Task: estimate the r²SCAN+rVV10 result for the reaction AsH2C(CH3)3(g) → AsHC(CH3)3* + H* (dissociative adsorption; AsHC(CH3)3 goes to the In atom and H to the P atom) at two top atoms that surface each other across a trough (bare In and bare P) on bare InP(110) (1.47 nm² cell).
Answer: TS bond length of the new As-In bond 2.68 Å, TS bond length of the new H-P bond 1.64 Å, saddle-point distance R(As···H) of the bond broken in the reaction 1.92 Å and lower bound on the imaginary barrier frequency ω‡ 455 cm⁻¹